The initial uptake of Mo(C6H6)2 after the inhibitor (dimethylamino)trimethylsilane (100 Pa; a full layer wherever it stays) on clean TiN(100) vs. a-SiO<sub>2</sub> with 4.1 OH/nm² (precursor pressure at the surface 10 Pa) was studied in transition-state theory on optB88-vdW//r2SCAN+rVV10 (no better than guessing on published processes) (remark: r2SCAN+rVV10 missed its lab check on sticking probabilities; first steps on ideal surfaces, not a film's selectivity; one patch of a glass that a learned potential made; the limits are for a further step that takes 1 s or no time; the slab has a lower form; this approach missed its lab check on selectivity; uptake on SiO2 is rough), where its lower limit of lg(r_TiN(100)/r_SiO<sub>2</sub>) at 250 °C equals 22.6 and its upper bound of the log10 uptake-rate ratio of TiN(100) to SiO<sub>2</sub> at 250 °C equals 24.9.